Simulation summary

[r2SCAN+U] tetragonal GaMn7Ba24O40 in #119 (remark: the magnetic order is undecided): total magnetic moment per atom = 0.06 Bohr magnetons per atom